crystal; system; functional; remark; leading-edge position of the O K-edge XAS at σ_abs = 0.25 Mb [eV]; centre of gravity of the oxygen K-edge X-ray absorption spectrum over 528–548 eV [eV]; O K-edge XAS peak position (1st of 2 peaks) [eV]; energy position of oxygen K-edge XANES peak 2 of 2 [eV]
amorphous In2O3 (a-In2O3); O atom (neighbours In at 2.05 Å (which has 6 O), In at 2.11 Å (6 O), In at 2.20 Å (6 O), In at 2.23 Å (6 O)), pristine structure from quench run 4, 1 eV line broadening, absolute energy scale set by the measured peak of ZnO; r²SCAN with half a core hole; "such values missed their lab check; a learned potential made the glass"; 532.18; 538.52; 533.8; 538.6